Simulation summary

formula  space group  system  theory  remark  ⁹¹Zr dipolar hyperfine term T (A∥ = a_iso + 2T) [MHz]
monoclinic ZrO2  P21/c  Y atom occupying a Zr lattice site complexed with a Nb atom occupying a Zr lattice site, charge +1, spin 1/2, about C1 symmetry, nucleus: Zr with 7 O at 2.03 to 2.34 Å, 2.17 Å from the atom with the most spin  HSE  the isotropic part lacks core polarization  0.62
ordered Hf0.5Zr0.5O2  Pc  W atom occupying a Hf lattice site complexed with a C atom occupying an O lattice site, polar orthorhombic phase, Hf and Zr in alternate (001) planes, charge +1, spin 1/2, on the O site with 2 Hf and 1 Zr at a mean 2.11 Å, about C1 symmetry, nucleus: Zr with 6 O at 2.03 to 2.26 Å and 1 C at 2.36 Å, 2.36 Å from the atom with the most spin  PBEsol on HSE06 geometries  hardly checked against measurements for such a metal; this charge is never the stable one; the isotropic part lacks core polarization  -0.61